Calculated properties

r²SCAN gives an In atom (bonded to 5 O at 2.09 to 2.21 Å) in low-density a-InGaZnO4 (ρ = 5.53 g/cm³) (non-defective cell, melt-quench realization 7) (remark: such values missed their lab check, which had only other elements; a learned potential made the glass) a quadrupole coupling C_Q of ¹¹⁵In of -127 MHz and a field-gradient asymmetry η of 0.87.